Computed values

| compound | symmetry | case | theory | remark | result |
|---|---|---|---|---|---|
| pristine Al(111) | - | O atom (bonded to 3 Al of the surface) of reacted NO (split into N (on Al) and O (on Al)), adsorbed at a surface density of 0.91 × 10¹⁴ per cm² | PBEsol ΔSCF on r²SCAN+rVV10 geometries | its lab check passed, but had no case like this; other products may be lower | O 1s binding energy (referenced to the Fermi level, calibrated to one measured line) 531.09 eV |
| α-Al2O3 | R-3c | Te substitutional on O, global-minimum configuration found for each charge state | HSE06 | not checked against measurements | V_rel (q = 0) 28.1 Å3; rate of change of formation energy with (001) in-plane biaxial tensile strain at charge 0 -721 meV/%; strain derivative of the defect formation energy for uniaxial stress along [100] (tensile strain positive), charge state 0, minimum over defect orientations -274 meV/%; dE_f/dε for uniaxial stress ∥ [100] (ε > 0 in tension, q = 0, max. over orientations) -242 meV/% |
| elementary step WOF4* → WOF3* + F* on the Si termination of tetragonal WSi2(112) at 12.1 nm⁻² O precoverage | - | in-plane cell area 1.24 nm² | r²SCAN+rVV10//rev-vdW-DF2 | the same calculation in rev-vdW-DF2 missed its lab check on clean surfaces' barriers; the barrier may be too high, as the path starts above the reactants' lowest state; the surface itself rearranges; the layer rearranges into a higher form than its reference, and a lower one may exist; may include a further rebuilding of the surface; DFT didn't follow the whole path; an earlier saddle may be higher | apparent activation barrier, referenced to the gas-phase reactant -0.71 eV |
| hexagonal TiB2 | P6/mmm | vacancy-mediated migration of K, substituting for Ti, as a complex with a vacant Ti site | r2SCAN | - | Q_Bader(K), lowest-energy state 0.51 e; magnetic moment of K in the lowest-energy state 0 Bohr magnetons; ground-state relaxation volume 10.1 Å3; closest K-B contact in the lowest-energy structure 2.42 Å; closest K-Ti contact in the lowest-energy structure 2.95 Å |
| Ir(111)-(2×2)-O (θ = 1/4, fcc sites) | - | F atom (bonded to C; one of 2 alike) of intact adsorbed CF3, adsorbed at a surface density of 0.98 × 10¹⁴ per cm² | r²SCAN ΔSCF on r²SCAN+rVV10 geometries | not checked against measurements; a bond of the surface opens | ΔBE(F 1s) vs. F bonded to H in HF(g) (adsorbate-free surface work function Φ added) -1.87 eV; F 1s BE shift, initial-state part (adsorbate-free surface WF added, reference: F bonded to H in gas-phase HF) 1.43 eV; F 1s BE shift due to final-state effects, referenced to F bound to H in HF vapor (WF of the adsorbate-free surface added to the BE) -3.30 eV |
| m-ZrO2(-111) (bare, then O exchanged for 2 F, 0.8/nm²) | - | recoil ejection of ZrF from the surface, ZrF (bridging ligands included) given a 21.11 eV kick normal to and out of the surface, 5 Zr-O, 1 Zr-F and 1 F-Zr bonds to the surface, Zr lying 1.15 Å below the top atom, 1.33 nm² lateral cell, 0 K, one MD run, desorbing fragment = kicked atoms with retained ligands, minus any that broke loose | r²SCAN molecular dynamics | may be off, as the trajectory didn't conserve energy well | restoring force on the departing fragment at 8.81 fs 5.81 eV/Å; restoring force on the departing fragment at 18.42 fs 7.20 eV/Å; restoring force on the departing fragment at 29.01 fs 7.56 eV/Å; restoring force on the departing fragment at 39.51 fs 7.89 eV/Å; restoring force on the departing fragment at 55.5 fs 7.82 eV/Å; restoring force on the departing fragment at 75.87 fs 0.83 eV/Å |
| gaseous Se(tBu)2 | - | name: bis(tert-butyl)selenium | CCSD(T)//ωB97X-D3(BJ) | not checked against measurements; the ion is at best metastable | EA_ad (anion is a loosely bound fragment complex) -0.23 eV; VDE (fragmented anion, loosely held together) 2.16 eV |
| monoclinic HfO2(001) on amorphous SiO2 | - | O vacancy (charge 0; 4.6 Å into the amorphous SiO2 from the interface; nearest its centre are Si at 1.3 Å, Si at 1.4 Å and O at 2.2 Å) in a stack | PBEsol on HSE06 geometries | atoms' shifts narrowly missed their lab check; one small model of the interface | O 1s ΔBE due to the defect (initial state, single atom, r = 3.4 Å from the defect centre) 0.08 eV; initial-state ΔBE(Si 2p) due to the defect (single atom, lower ΔBE of 2 site types 3.5 Å from defect center) -0.03 eV; initial-state Si 2p core-level shift (CLS) in binding energy due to the defect for a single atom at 3.5 Å from its centre (higher in value of 2 inequivalent sites there) 0.06 eV; O 1s ΔBE due to the defect (initial state, single atom, r = 3.6 Å from the defect centre) -0.05 eV |
| CdF2(111) surface | - | reaction Cd* + 2 F* + 2 NH3(g) → Cd vacancy + CdF2(NH3)2(g) at a top Cd atom (originally bonded to 7 F), surface area of 1.50 nm² per cell | rev-vdW-DF2//r²SCAN+rVV10 | not checked against measurements | ΔE_rxn per atom removed (overall reaction) 2.41 eV |
| subsurface oxygen occupying an interstitial position in Rh(100) | - | oxygen overlayer of 5.2 atoms/nm² (3 per cell), most loosely bound atom at its most stable interstitial site within a depth of 2.15 Å, others left adsorbed | rev-vdW-DF2 | - | maximum displacement d_max of any host atom in response to all O in the supercell 0.68 Å; total strain energy of the substrate in the simulation cell, arising from all its O atoms 2.10 eV |
| ZnSe (F-43m) with As on 3.12% of the Se sites (6.9×10²⁰ cm⁻³) | - | periodic array of neutral dopants, at the undoped r2SCAN lattice, site symmetry -43m | r2SCAN | not checked against measurements | average As nearest-neighbor distance 2.388 Å; distance of As from the ideal lattice position 0.00 Å; average nearest-neighbor distance of the replaced atom in the undoped crystal 2.454 Å |
| diamond cubic Si | Fd-3m | Sn–Ga complex (Sn_Si–Ga_Si), global-minimum configuration found for each charge state | HSE06 | the pair may not be bound | ΔE^f (q = -1, EF = Ev, hydrostatic, ΔV/V0 = -1.5%) 134 meV; ΔE^f (q = -1, EF = Ev, hydrostatic, ΔV/V0 = +1.5%) -132 meV; formation energy relative to the unstrained crystal at -2% biaxial strain in the (001) plane, most stable orientation, defect charge -1, Fermi energy at the valence band edge 125 meV; formation energy relative to the unstrained crystal at +2% biaxial strain in the (001) plane, most stable orientation, defect charge -1, Fermi energy at the valence band edge -394 meV; change in defect formation energy at -1% strain under uniaxial stress along [110] for charge state -1, most favorable orientation, Fermi level at the VBM -24 meV; change in defect formation energy at +1% strain under uniaxial stress along [110] for charge state -1, most favorable orientation, Fermi level at the VBM -94 meV |
| germanium monovacancy near the interface of HfO2 with the (001) face of germanium | - | 0.5 Å into the Ge from interface 1, the upper (001) face of Ge against HfO2, at a site bonded to 2 Ge + 2 O | HSE06 | one site in one model; one charge is only metastable; includes a wider rearrangement of the stack; not converged with the cell's size; this method missed its lab check | vertical charge transition level above the Ge VBM (charge -4 → -3) 0.88 eV; Franck-Condon relaxation energy in charge state -3 after the vertical transition from -4 0.15 eV; ΔQ (-3/-4) 2.5 amu^½ Å |
| β-Ga2O3 | C2/m | Br substitutional on O, oxygen site having 3 gallium neighbours, mean distance 1.91 Å, excess of spin-up over spin-down worth 0 μB at charge +3 and 1 μB at charge +2 | DD-r²SCAN | one charge is never the lowest (negative U); one vibration describes it poorly; such values missed their lab check | ħω_eff, charge state q = +3, along the +3/+2 configuration coordinate 46 meV; HR factor, q = +2, starting at the q = +3 geometry 120; ħω_eff, charge state q = +2, along the +3/+2 configuration coordinate 23 meV; full width at half maximum of the emission band at 0 K for electron capture at charge +3 0.72 eV |
| monoclinic InGaZnO4 | P2/m | Mg–Li complex (Mg_Zn–Li_Zn), Ga and Zn ordered in rows, charge +1, spin 1, about Cs symmetry, nucleus: Ga with 4 O at 1.84 to 1.87 Å, 2.67 Å from the atom with the most spin, mean of 2 alike | HSE06 | the isotropic part lacks core polarization | Fermi contact term for ⁶⁹Ga -18.0 MHz; dipolar hyperfine coupling T(⁶⁹Ga) (A∥ = A_iso + 2T) 0.26 MHz |
| monoclinic HfO2 | - | vacancy–S complex (v_Hf–S_O), charge -1, spin 1/2, on the O site with 3 Hf at a mean 2.08 Å, about C1 symmetry, nucleus: O with 3 Hf at 2.03 to 2.18 Å, 5.01 Å from the atom with the most spin | PBEsol on HSE06 geometries | this charge is never the stable one | ¹⁷O hyperfine coupling (Axx + Ayy + Azz)/3 -2.41 MHz; anisotropic ¹⁷O hyperfine coupling constant b (A∥ = a + 2b) -2.02 MHz; Voronoi spin population of the atom 0.013 electrons |
| cubic W | Im-3m | adsorbed O* on the (110) facet, O adsorbed at the step of unreconstructed vicinal (5 4 -1), binding to 2 W on the terrace and 1 at the foot of the step, 11.6 Å wide terraces, one O every 8.2 Å along the [1-11] step direction | PBEsol | - | z − z(unrelaxed step edge) -1.05 Å; Δx from the unrelaxed step edge (+x towards the lower terrace) 3.11 Å; shortest O-W interatomic distance 2.00 Å |
| a-InGaZnO (In:Ga:Zn = 1:2:1) | - | O atom (bonded to 2 In, 1 Ga and 1 Zn; to 1 In, 1 Ga and 1 Zn without the defect; 3.73 Å from the defect) at interstitial H (charge -1; as a hydroxyl; nearest metals In at 2.5 Å, Zn at 2.6 Å, In at 2.7 Å, In at 2.7 Å and Zn at 2.8 Å) | HSE06 on r²SCAN geometries | such values missed their lab check; a learned potential made the glass; it may ionize in a larger cell; metals trap two of the electrons, and in HSE06 such forms are almost never as stable as charge +1; includes a lasting rearrangement of the glass | ¹⁷O quadrupolar coupling constant C_Q 3.70 MHz |
| 3C-GaP | - | Si–O complex (Si_Ga–O_P), charge +1, spin 1/2, about Cs symmetry, nucleus: Si with 1 O at 1.64 Å and 3 P at 2.27 to 2.34 Å, part of the defect, 3.9 Å from the atom with the most spin | DD-PBE0 on HSE06 geometries | this charge is never the stable one | Voronoi spin population of the atom 0.022 electrons |
| amorphous In-Ga-Zn oxide (In:Ga:Zn = 2:3:1) | - | Ga atom (bonded to 4 O; to 5 O without the defect; 3.14 Å from the defect) at interstitial H (charge -1; as a hydroxyl; nearest metals In at 2.6 Å, Ga at 2.6 Å, In at 2.7 Å, Ga at 2.8 Å and In at 2.8 Å) | r2SCAN | such values missed their lab check; a learned potential made the glass; metals trap two of the electrons, and in HSE06 such forms are almost never as stable as charge +1; includes a lasting rearrangement of the glass | ⁷¹Ga quadrupolar coupling constant C_Q -15.7 MHz; EFG asymmetry parameter η 0.40 |
| orthorhombic TiSi | Pnma | free-standing [010] NW (diameter 1.36 nm), 36 atoms per unit cell, composition Ti18Si18, T = 300 K, transport along the wire axis | PBEsol on rescaled r²SCAN geometries | not checked against measurements; functionals differ widely on its moments | ballistic conductance 4.02 G₀; ballistic conductance per unit cross-sectional area 0.215 ×10¹⁵ S/m²; ballistic conductance per area normalized to the bulk value 0.818; (σ/τ)/(σ/τ)_bulk at equal constant τ 0.281; G↑/(G↑ + G↓) in the ballistic limit (↑ = majority spin) 53 % |
| AlN in the layered hexagonal phase constrained flat, with anion-site O at 6.25% and compensating cation vacancies at 2.08% of cation sites | - | clamped to the wurtzite phase's (0001) plane at 0% biaxial strain, Al47N45O3 cell | r²SCAN+rVV10 | - | average Bader charge per Al atom 2.53 e; average Bader charge per N atom -2.53 e; average Bader charge per O atom -1.75 e |
| In2O3 in the amorphous state | - | O atom (bonded to 4 In; 2.71 Å from the defect) at interstitial H (charge -1; as a hydroxyl; nearest metals In at 2.3 Å, In at 2.6 Å, In at 2.7 Å, In at 2.9 Å and In at 3.0 Å) | r2SCAN | such values missed their lab check; a learned potential made the glass; metals trap two of the electrons, and in HSE06 such forms are almost never as stable as charge +1; includes a lasting rearrangement of the glass | ¹⁷O quadrupolar coupling constant C_Q -2.40 MHz; EFG asymmetry parameter η 0.25 |
| single interstitial Mo atom in a-MgSiO3 | - | ground-state site in each structural model, averaged over models | PBEsol on r²SCAN geometries | not checked against measurements; a learned potential made the glass | (+4/+3) charge transition level above the VBM 0.59 eV; (+3/+1) charge transition level above the VBM 2.26 eV; (+1/0) charge transition level above the VBM 2.64 eV |
| an O dangling bond (backed by one Si) with added F near the interface of SiO2 on Si(001) (model 2) | - | 3.8 Å into the amorphous SiO2 from interface 2 | HISS | one site in one model; its depth differs with its charge; the site was built around H, so may be tight; a lower structure may be missing; the passivant doesn't stay bonded at the defect; the defect moves or rebonds away from this site; not checked against measurements | binding energy with respect to atomic F (positive = exothermic binding), q = -1 → -1 2.71 eV; Eb vs. free F atom (EF = EV of Si, positive if bound) 2.71 eV; energy required to remove F as a free atom with EF at the center of the Si bandgap 2.71 eV; binding energy Eb with respect to a free F atom (EF at the Si CBM, Eb > 0 if bound) 2.71 eV |
| rock-salt SrO with 4 Mg for Sr in 16 formula units | - | one quasi-random cell, stress-free, space group P1, pseudocubic axes a ≤ b ≤ c | PBEsol on r²SCAN+rVV10 geometries | not checked against measurements | mean Born dynamical charge of oxygen in the a direction -2.37 e; site-averaged b-axis Born effective charge of oxygen -2.34 e; mean Z*cc(O) -2.31 e |
| N* on clean WC(0001) (W termination) | - | adsorbate surface density 1.14 × 10¹⁸ m⁻² | rev-vdW-DF2 | the same calculation in r2SCAN+rVV10 missed its lab check | adsorption energy (negative if bound) -7.31 eV; energy of adsorption from half an isolated N2 molecule -2.15 eV |
| Ge-doped GaSb (F-43m, 2.7×10²⁰ cm⁻³, 1.56% of Sb sites substituted) | - | periodic dopant array, charge state q = 0, cell fixed to the undoped r2SCAN+rVV10 lattice, no SOC | TASK on r²SCAN geometries | not checked against measurements | carrier group velocity at the Fermi surface divided by that of the pristine host band, corrected for the array's zone folding 1; spectral weight of the band crossing EF after unfolding 99 %; germanium admixture in the band at the Fermi energy 1.4 %; projected weight of the undoped band on the atom to be replaced, at the Fermi surface 1.2 % |
| bare rutile SnO2(110) | - | ordered monolayer of the carboxylic acid C19H38O2 (R-COOH → RCOO* + H*, R = octadecyl, H* on a surface anion), areal density 4.66 nm⁻², 2-molecule supercell | rev-vdW-DF2 | not checked against measurements; sensitive to the slab's thickness; not every molecule is bonded to the surface; protons moved, so the layer isn't quite the equation's product | reaction energy per molecule relative to the uncoated surface and gas-phase molecules (negative = favorable) -3.29 eV; area-normalized reaction energy with respect to the uncoated substrate and the vapor (negative values favorable) -15.3 eV/nm² |
| gas-phase ligand-exchange reaction BHCl2 + AlH3 → BH2Cl + AlH2Cl | - | - | ωB97X-D3(BJ) | - | ΔS of reaction at 1 bar and 298 K 12.0 J/(mol K); ZPE contribution to the enthalpy of reaction 5.9 kJ mol⁻¹ |
| TiN | Fm-3m | cleavage through a sheet of B on N sites in the (100) plane, 2.79 B per nm² or 1 per 4 primitive cells of the plane, neutral cell, cut between atomic planes 2.12 Å apart, with Ti and N outermost on both sides | r2SCAN | - | rigid decohesion energy at an opening of 0.25 Å 0.460 J/m2; rigid decohesion energy at an opening of 0.39 Å 0.888 J/m2; rigid decohesion energy at an opening of 0.45 Å 1.077 J/m2; rigid decohesion energy at an opening of 0.65 Å 1.672 J/m2; rigid decohesion energy at an opening of 0.9 Å 2.280 J/m2; rigid decohesion energy at an opening of 1.4 Å 2.997 J/m2 |
| otherwise H-covered InN(0001)-2×2 with N adatoms | - | reaction SiH3* + H* → SiH4(g) (recombinative desorption) at an adatom and the nearest rest atom (N-SiH3 and In-H), 1.30 nm² cell | rev-vdW-DF2//r²SCAN+rVV10 | r2SCAN+rVV10 missed its lab check on barriers; the reference surface relaxed to a lower form | reaction barrier 2.54 eV; energy barrier of the reverse surface reaction, from adsorbed products 0.02 eV |